First-principles data

SOGGA run on CoCuSn2 [P-3m1] finished: density of states within about 0.4 eV of the Fermi energy = 0.638 states/eV per atom
HISS run on Sn2GePb5 [P3m1] finished: elastic constant C44 = 17.23 GPa, Poisson's ratio (Voigt–Reuss–Hill average) = 0.281, polycrystalline longitudinal sound velocity = 2.903 km/s, polycrystalline transverse sound velocity = 1.601 km/s, elastic Debye temperature θD = 160.1 K
PBEsol on HSE06 bands + spin-orbit coupling run on GeSi3C3Sn [Cm] (remark: doubtful) finished: hole mobility μ⊥ at 300 K (perpendicular to the strain plane) = 51.97 cm²/Vs
PET-OMat-S (machine-learned potential) run on ScRuCoP2 [I-4m2] finished: modulus of rigidity (Hill average) = 83.97 GPa, Hill-averaged Young's modulus = 217.6 GPa, elastic constant C11 = 285.6 GPa, elastic constant C12 = 130.4 GPa, elastic constant C13 = 114.3 GPa, elastic constant C33 = 310.5 GPa
PBEsol+D4 run on bromine(I) chloride [Cmcm], +1% biaxial strain in the (100) plane (remark: doubtful: it relaxed to a cell whose proportions differ from the given one's by over 8%) finished: energy difference ΔE with respect to the unstrained lattice = 0.549 meV atom⁻¹, half-trace of the in-plane stress tensor (compression negative) = 0.311 GPa
DFT-PBEsol run on MnNiF6 [R-3] finished: formation energy per atom = -2.09 eV per atom
RPA@r2SCAN run on CaCl2-type ruthenia finished: formation energy per atom = -1.04 eV per atom; vs expt.: RuO2 (P42/mnm): formation enthalpy -305 kJ/mol
DFT-HSE06 run on Cd4HgSeTe4 [I-4], -2.4% uniaxial strain along [110] finished: unit cell dimension c = 6.561 Å, density = 6.100 g/cm^3, nearest-neighbor distance averaged over all atoms = 2.750 Å, shortest Se nearest-neighbour distance = 2.672 Å, longest Se bond length in the first coordination shell = 2.676 Å, average lateral strain = 0.877 %
DFT-r2SCAN run on ScZrCu4Ga2 [P-6m2] finished: e-ph resistivity at 300 K (I ∥ ab) = 18.95 μΩ-cm, 300 K lattice-scattering resistivity along c = 50.36 μΩ-cm, electron-phonon mass enhancement parameter λ = 0.334, electron mean free path λ (300 K) = 7.518 nm
DFT-r2SCAN run on YScSi [P4/nmm] finished: e-ph resistivity at 300 K (I ∥ ab) = 73.01 μΩ-cm, 300 K lattice-scattering resistivity along c = 62.85 μΩ-cm, electron-phonon mass enhancement parameter λ = 0.301, electron mean free path λ (300 K) = 3.887 nm
r2SCAN0+SOC run on In2Al5Sb7 [R3m] finished: atomic volume = 30.4 A^3/atom
DFT-PBEsol run on Cs2VI3F [Immm], +1% uniaxial strain along [010] (remark: without LO-TO splitting) finished: ω_max(Γ) = 294 1/cm